Q: What does r²SCAN+U give for orthorhombic CuIn2TiO6 in Pmma, no. 51?
A: The largest atomic magnetic moment is 0.66 Bohr magnetons, the saturation magnetic polarisation J_s is 0.00 T and the energy change from FM to the most stable non-FM ordering is -4 meV per magnetic atom.